DFT results

Task: estimate the r2SCAN result for neutral P on the Al site (P_Al) (site 5 of 5) in Al5InN5P (P3m1, no. 156) (48-atom supercell, elemental reference states).
Answer: formation energy 5.32 eV

Task: estimate the HSE06 result for the (010) surface of Sr2SiO4 (Fddd) (10.2 Å film).
Answer: surface energy σ 1.09 J m-2

Q: What does N12 give for Cu (Fm-3m)?
A: The density of states within about 0.4 eV of the Fermi energy is 0.275 states/eV per atom.

Q: What does r2SCAN+D3(BJ) give for a neutral Y-site vacancy (V_Y) (12-fold site) in Ru3Y3Zn8 (C2/m, no. 12) (28-atom supercell, elemental reference states)?
A: The formation energy is 3.44 eV.

Q: What does r2SCAN+rVV10 give for CrMoV2 (Fm-3m, no. 225)?
A: The V/N is 13.2 Å^3/atom.

Q: What does BEEF-vdW give for HfN3Y2(10-10) (P-3m1, no. 164) (d_slab = 8.6 Å)?
A: The electron work function is 3.58 eV.

Task: estimate the HISS result for a neutral Y vacancy (next to 2 Bi, 6 Mg and 6 Y) in Mg5Y6Bi (Immm) (24-atom cell).
Answer: density of states within about 0.4 eV of the Fermi energy 0.644 states/eV per atom

Q: What does PBEsol give for Ag2Al2La (I4/mmm, no. 139)?
A: The lowest zone-centre optic mode frequency (negative when imaginary) is 58.60 cm^-1.

As measured, GeTe (R3m) has a density of 6.14 g/cm³.
Task: estimate the rVV10 result for germanium telluride (P21, no. 4).
Answer: volumetric mass density 5.186 g/cm³, mean nearest-neighbor separation 2.628 Å and average distance from Ge to its 4 nearest neighbors 2.629 Å

Q: What does HISS give for the (100) surface of La4SnSe3 (I4/mmm) (9.2 Å film) (remark: doubtful)?
A: The electron work function is 2.80 eV.

Task: estimate the r2SCAN result for the (110) surface of Sc4Te4Se (C2/m) (7.5 Å film).
Answer: mean nearest-neighbor separation 2.693 Å, slab thickness between the outermost nuclei 7.627 Å and minimum nearest-neighbour distance 2.550 Å

Q: What does r2SCAN give for a Fe atom occupying a Te lattice site (Fe_Te) in alpha-tellurium dioxide (1 out of 16)?
A: The net spin magnetization integrated over the cell is 4 μ_B and the largest atomic spin magnetic moment is 3.046 μ_B.

Q: What does LDA give for CuNiSn2(11-20) (P-3m1, no. 164) (d_slab = 8.0 Å) (remark: doubtful: it includes the strain energy of another functional's geometry)?
A: The surface energy σ is 1.37 J m-2.

Task: estimate the r2SCAN result for a neutral F-site vacancy (v_F) (site 1 of 5) in F11Hf2NaV (C2/m, no. 12) (simulation box of 30 atoms).
Answer: net spin magnetization integrated over the cell 7 μ_B and largest atomic spin magnetic moment 2.421 μ_B

Task: estimate the r2SCAN+rVV10 result for the (10-11) surface of Co2PtNi2 (R-3m) (8.9 Å film).
Answer: electron work function 4.83 eV

Task: estimate the vdW-DF3-opt2 result for IrRhSn (Pnma, no. 62).
Answer: density of states within about 0.4 eV of the Fermi energy 0.666 states/eV per atom

Q: What does HSE06 give for a neutral S-site vacancy (V_S) in kononovite (FMgNaO4S) (simulation box of 32 atoms) (remark: doubtful)?
A: The calculated largest gap near EF is 3.221 eV.

Q: What does HISS+SOC give for AgLaY4(101) (P4/mmm, no. 123) (d_slab = 10.4 Å)?
A: The density of states within about 0.2 eV of the Fermi energy is 1.087 states/eV per atom.

Task: estimate the vdW-DF2 result for Sn substituting for As in La2Pd2PAsO2 (P4mm) (1 in 4).
Answer: density of states within about 0.4 eV of the Fermi energy 0.380 states/eV per atom

Q: What does HSE03 give for A15 tungsten(110) (d_slab = 15.1 Å)?
A: The density of states within about 0.2 eV of the Fermi energy is 0.630 states/eV per atom.

Q: What does r2SCAN give for AuCl6Cs2Cu (I4/mmm, no. 139)?
A: The onset of the high-absorption region (α ≥ 10/μm) is 0.590 eV, the refractive index at 589 nm is 0.978, the refractive index at 193 nm is 1.819 and the absorption index k at 193 nm is 0.200.

Task: estimate the mBEEF result for the (110) surface of HfIrSn (F-43m) (11.1 Å film).
Answer: electron work function 4.23 eV

Q: What does HSE06 give for ordered Sc0.6In0.2Ga0.2N (Imm2, no. 44)?
A: The length of lattice vector a is 3.156 Å, the unit-cell parameter b is 4.510 Å, the c is 15.73 Å, the volumetric mass density is 5.776 g/cm³, the mean nearest-neighbor separation is 2.198 Å and the minimum nearest-neighbour distance is 2.136 Å.

Task: estimate the MACE-MPA-0 (machine-learned potential) result for GeMg5O8Zn (Immm, no. 71).
Answer: shear modulus (VRH average) 84.77 GPa, Young's modulus (Voigt–Reuss–Hill average) 209.4 GPa, highest Γ-point phonon frequency of the simulation cell 566.1 cm^-1, ΔE_mix vs. Fm-3m Mg6GeO8 and Fm-3m Zn6GeO8 -2.367 meV/atom, polycrystalline Poisson's ratio ν (Hill average) 0.235 and polycrystalline longitudinal sound velocity 7.667 km/s

Task: estimate the r2SCAN result for a Bi atom occupying an In lattice site (Bi_In) (4-fold site) in TlSe-type indium monotelluride (1 out of 16).
Answer: length of lattice vector a 8.589 Å, c 7.288 Å, average distance from the dopant site to its 4 nearest neighbors 3.026 Å and relative change in volume per atom 1.144 %

Task: estimate the LDA result for AsSn2Te (P-3m1, no. 164).
Answer: density of states within about 0.4 eV of the Fermi energy 0.465 states/eV per atom

Q: What does optB88-vdW give for an Au atom occupying a Pd lattice site (Au_Pd) (site 1 of 3) in Ge2Ni2Pd4Si (Amm2, no. 38) (1 out of 16) (remark: doubtful: it includes the strain energy of another functional's geometry)?
A: The substitution energy E_sub is 0.91 eV.

Task: estimate the LDA result for S substituting for Cl in Rb2GeCl4Br2 (I4/mmm) (1 in 16).
Answer: calculated largest gap near EF 0.940 eV and calculated electronic gap between occupied and empty levels 0.000 eV

Q: What does PBE0 give for a Pb atom occupying a Sn lattice site (Pb_Sn) in CZTS (Pmn21, no. 31) (1 out of 4) (remark: doubtful)?
A: The calculated largest gap near EF is 1.269 eV.

Task: estimate the HSE06 result for Ag substituting for Sn (site 1 of 2) in MgPbSnS3 (P3m1) (1 in 8) (remark: doubtful: it includes the strain energy of another functional's geometry).
Answer: substitution energy E_sub 0.40 eV

Q: What does vdW-DF3-opt2 give for Au2AsPO8 (P-4)?
A: The hole effective mass (harmonic mean over directions) is 2.819 m0, the shear modulus (VRH average) is 37.44 GPa, the Young's modulus (Voigt–Reuss–Hill average) is 92.96 GPa, the highest Γ-point phonon frequency of the simulation cell is 970.2 cm^-1, the ΔE_mix vs. I-4 AuAsO4 and I-4 AuPO4 is 8.124 meV/atom and the polycrystalline Poisson's ratio ν (Hill average) is 0.241.

Q: What does HSE06 give for an In atom occupying an Al lattice site (In_Al) in Al4GaRhSc (P4/mmm, no. 123) (1 out of 16)?
A: The substitution energy E_sub is 0.71 eV.